Simulation summary

1. rutile TiO2 with 1 Si for Ti in 8 formula units, (110) film clamped to the lattice of RuO2, space group P1, the ideal rutile cell's axes a ≤ b, single domain at 0 K and fixed strain: GGA-PBEsol (remark: the same calculation in r2SCAN+rVV10 missed its lab check; for one orientation of the dopants; seems to include a switch that may be irreversible; the cell is polar, so this may be a frozen ferroelectric's response; undoped rutile TiO2 comes out much too soft) large-signal εr (E ⊥ film plane, ±1 MV/cm) 132, through-thickness polarization induced by a 1 MV/cm field (polarity with the weaker response) 6.54 μC/cm2, capacitive energy density at 1 MV/cm (E ⊥ film plane, stiffer bias direction) 3.03 J/cm³
2. (Sc, Ta) co-doped BaTiO3 perovskite (1 Sc and 1 Ta on Ti sites per 8 f.u.), lowest arrangement found, stress-free, space group Cm, pseudocubic axes a ≤ b ≤ c, single domain at 0 K and fixed strain: r2SCAN+rVV10 with PBEsol's Born charges and ε∞ (remark: this method missed its lab check; seems to include a switch that may be irreversible; the cell is polar, so this may be a frozen ferroelectric's response) large-signal permittivity along b over ±1 MV/cm 119, induced dipole moment per unit volume along b at 1 MV/cm (dielectrically stiffer sense) 4.71 μC/cm2, stored energy density ∫E dP from 0 to 1 MV/cm along b, on the stiffer side of the P–E curve 2.22 J/cm³, field-induced polarization at 1 MV/cm along b in the softer sense 16.20 μC/cm2, stored energy density ∫E dP from 0 to 1 MV/cm along b, on the softer side of the P–E curve 5.26 J/cm³
3. rutile phase of TiO2, (101) film strained 50% of the way to the lattice of IrO2, space group P21/c, the ideal rutile cell's axes, single domain at 0 K and fixed strain: LDA (remark: the same calculation in r2SCAN+rVV10 missed its lab check; undoped rutile TiO2 comes out much too soft) large-signal εr (E ⊥ film plane, ±1 MV/cm) 230, induced out-of-plane polarisation at a field of 1 MV/cm 20.27 μC/cm2, stored energy density at an out-of-plane field of 1 MV/cm 9.22 J/cm³
4. periodic (100) heterostructure of rutile-structured TiO2 and SiO2, 1 and 1 cation planes in turn, stress-free, space group Cmmm, the ideal rutile cell's axes, single domain at 0 K and fixed strain: r2SCAN+rVV10 with PBEsol's Born charges and ε∞ (remark: this method missed its lab check; undoped rutile TiO2 comes out much too soft) cross-plane relative permittivity εr between applied fields of ±1 MV/cm 26.2, out-of-plane polarisation induced by a field of 1 MV/cm 2.23 μC/cm2, out-of-plane ESD at 1 MV/cm 1.12 J/cm³
5. Ruddlesden-Popper phase Sr4Ti3O10, (001) film at +0.5% biaxial strain, space group Cmc21, the ideal Ruddlesden-Popper cell's axes a ≤ b, single domain at 0 K and fixed strain: GGA-PBEsol (remark: the same calculation in r2SCAN+rVV10 missed its lab check; functionals disagree on whether it's polar; the cell is polar, so this may be a frozen ferroelectric's response; its symmetry isn't settled) large-signal εr (E ⊥ film plane, ±1 MV/cm) 37.6, induced out-of-plane polarisation at a field of 1 MV/cm 3.24 μC/cm2, stored energy density at an out-of-plane field of 1 MV/cm 1.62 J/cm³
6. TiO2 (anatase, 8 f.u.) with Sc on 2 of the Ti sites and 2 Li in interstitial positions, lowest arrangement found, stress-free, space group P-1, the ideal anatase cell's axes a ≤ b, single domain at 0 K and fixed strain: r2SCAN+rVV10 with PBEsol's Born charges and ε∞ (remark: this method missed its lab check; functionals give different space groups) large-signal permittivity along b over ±1 MV/cm 115, P_ind along b at 1 MV/cm 10.10 μC/cm2, energy-storage density W at E = 1 MV/cm (E ∥ b) 3.95 J/cm³
7. anatase TiO2 with 1 Zr for Ti in 8 formula units, stress-free, space group P-42m, the ideal anatase cell's axes a ≤ b, single domain at 0 K and fixed strain: LDA (remark: the same calculation in r2SCAN+rVV10 missed its lab check) large-signal permittivity along b over ±1 MV/cm 61.3, P_ind along b at 1 MV/cm 5.34 μC/cm2, energy-storage density W at E = 1 MV/cm (E ∥ b) 2.62 J/cm³
8. perovskite SrTiO3 with 1 Ti substituting for Sr and 1 Sr vacancy per 4 formula units, lowest arrangement found, stress-free, space group P1, pseudocubic axes a ≤ b ≤ c, single domain at 0 K and fixed strain: LDA (remark: the same calculation in r2SCAN+rVV10 missed its lab check; omits the quantum motion that keeps real SrTiO3 non-polar) large-signal permittivity along b over ±1 MV/cm 35.2, induced dipole moment per unit volume along b at 1 MV/cm (dielectrically stiffer sense) 3.01 μC/cm2, stored energy density ∫E dP from 0 to 1 MV/cm along b, on the stiffer side of the P–E curve 1.49 J/cm³, field-induced polarization at 1 MV/cm along b in the softer sense 3.04 μC/cm2, stored energy density ∫E dP from 0 to 1 MV/cm along b, on the softer side of the P–E curve 1.52 J/cm³
9. perovskite polymorph of PrScO3, stress-free, space group Pnma, pseudocubic axes a ≤ b ≤ c, single domain at 0 K and fixed strain: LDA (remark: not checked against measurements) effective k value along c over ±1 MV/cm 24.0, induced polarization ΔPc (E ∥ c, 1 MV/cm) 2.04 μC/cm2, ESD at 1 MV/cm along c 1.02 J/cm³
10. anatase TiO2/GeO2 (001) superlattice, 1 and 1 cation planes in turn, stress-free, space group I-4m2, the ideal anatase cell's axes a ≤ b, single domain at 0 K and fixed strain: GGA-PBEsol (remark: the same calculation in r2SCAN+rVV10 missed its lab check) cross-plane relative permittivity εr between applied fields of ±1 MV/cm 13.1, out-of-plane polarisation induced by a field of 1 MV/cm 1.08 μC/cm2, out-of-plane ESD at 1 MV/cm 0.54 J/cm³
11. rutile TiO2 with 2 Y for Ti and 1 O vacancy in 8 formula units, lowest arrangement found, (110) film at +2% biaxial strain, space group Imm2, the ideal rutile cell's axes a ≤ b, single domain at 0 K and fixed strain: r2SCAN+rVV10 with PBEsol's Born charges and ε∞ (remark: this method missed its lab check; for one orientation of the dopants; undoped rutile TiO2 comes out much too soft) large-signal εr (E ⊥ film plane, ±1 MV/cm) 13.9, through-thickness polarization induced by a 1 MV/cm field (polarity with the weaker response) 1.14 μC/cm2, capacitive energy density at 1 MV/cm (E ⊥ film plane, stiffer bias direction) 0.58 J/cm³
12. rutile phase of TiO2, (001) film at +3% biaxial strain, space group I-4, the ideal rutile cell's axes a ≤ b, single domain at 0 K and fixed strain: LDA (remark: the same calculation in r2SCAN+rVV10 missed its lab check; undoped rutile TiO2 comes out much too soft) large-signal εr (E ⊥ film plane, ±1 MV/cm) 336, induced out-of-plane polarisation at a field of 1 MV/cm 29.63 μC/cm2, stored energy density at an out-of-plane field of 1 MV/cm 17.10 J/cm³